Simulation summary

When AgCuNa2Se2 [P-6m2] is calculated with HSE06, the bulk modulus is 36 GPa.

When CO3Sr [R3m] (-1% uniaxial strain along [1-100]) is calculated with HSE06, the lowest optical phonon at the zone centre (negative if imaginary) is 91.44 cm⁻¹.

We ran PBEsol on Ba3As2P4N8O6 [P-1] (remark: doubtful) and found that its hole mass (harmonic mean over directions) is 1.592 m_e.

We ran HSE12+SOC on C3Si2W [P63mc] and found that its theoretical band gap is 0.00 eV.